{"formula": "NCCN adsorbed on Mo(321)", "xc": "rev-vdW-DF2", "minimum bond length from adsorbed-species nitrogen to surface molybdenum [Å]": 2.07, "minimum bond length from adsorbed-species carbon to surface molybdenum [Å]": 2.07, "longest N–C bond in the adsorbed species [Å]": 1.38, "d_C–C of the adsorbed species [Å]": 1.54}